Calculated properties

## F_Se point defect in a free-standing Cairo-pentagonal PdSe₂ monolayer
HSE06 results
remark: such sites, shapes and spins missed their lab check
net spin polarization N_↑ − N_↓ in the +1 charge state: 0.0 Bohr magnetons
nearest-neighbour F–Se distance in charge state +1: 1.93 angstrom
Bader charge of the F atom in charge state +1: -0.67 e
net spin polarization N_↑ − N_↓ in the 0 charge state: 1 Bohr magnetons
nearest-neighbour F–Pd distance in charge state 0: 2.12 angstrom
Bader charge of the F atom in charge state 0: -0.70 e

## layered hexagonal (held flat) GaN with Mg on 4.17% of the cation sites and Nb on 2.08% of the cation sites, stress-free, one quasi-random Ga45Mg2NbN48 cell
HSE06 on r2SCAN+rVV10 geometries results
remark: this method missed its lab check
computed energy gap (counting any defect levels): 2.7 eV